SiO₂(101) (α-cristobalite, single SiOH: 4.9 nm⁻²), N atom (in C6H6N; bonded to H and C, and to Si of the surface) of the adsorbed product of the step OH* + aniline → NHPh* + H2O, coverage 0.61 × 10¹⁴ cm⁻² / PBEsol ΔSCF on r²SCAN+rVV10 geometries (remark: its lab check passed, but had no case like this; the product may have lower forms) / N 1s XPS binding energy referred to the vacuum level of the surface before adsorption and calibrated to a single measured peak 404.39 eV